formula	functional	remark	result
Pm-3m TmTl(110) on Amm2 La4O4Se3(110)	r2SCAN+rVV10 with HSE06 band edges	this method failed a lab check: a barrier's change between two metals on one substrate; 4f levels left out	n-type barrier height 0.30 eV; p-type barrier height 1.93 eV
interface of β-In0.5Al1.5O3 with β-AlGaO3 grown on β-AlGaO3(010)	a dielectric-dependent hybrid + spin-orbit coupling	-	conduction band step from β-In0.5Al1.5O3 to β-AlGaO3 0.433 eV; calculated energy gap of β-In0.5Al1.5O3 6.210 eV; calculated energy gap of β-AlGaO3 6.405 eV